We ran DD-RSH-CAM on a B-on-O substitution (B_O) in bixbyite Dy2O3 (remark: an unsure finite-size correction; the host's gap may be too wide; 4f levels left out) and found that its (4+/5+) thermodynamic transition level above the valence band edge is 3.25 eV and its (4+/5+) thermodynamic transition level below the conduction band edge is 3.48 eV.
We ran G0W0@r2SCAN + r2SCAN relaxation energies on Fe in an interstitial position (Fe_i) in alpha-Si3N4 (remark: a lower state may be missing; less sure for a partly filled d or f shell; an unsure finite-size correction; the carriers may be the host's own; a charge may not be stable; the host's gap may be too narrow; not converged with the cell's size; not checked against measurements) and found that its (4-/3-) thermodynamic transition level above the valence band edge is 6.02 eV.